{"compound": "MoSiZr", "space_group": "Pnma, #62", "system": "(001)-oriented surface, 16.3 Å film", "method": "optB88-vdW", "electron work function [eV]": 4.35}
{"compound": "HfSe8Zr3", "space_group": "R-3m, #166", "system": "2D form, 3 layers", "method": "GAM", "m_h* (harmonic average over directions) [m_0]": 0.190}
{"compound": "In3Te4", "space_group": "R-3m, #166", "system": "Pd(In) center (site 1 of 2), 1 in 12", "method": "HISS", "electronic DOS in a window of about ±0.4 eV centered on the Fermi energy [states/eV per atom]": 0.223}
{"compound": "Ba3O6Y2", "space_group": "I4/mmm, #139", "system": "(101)-oriented surface, 4.3 Å film", "method": "PBEsol", "surface energy σ [J m-2]": 0.63}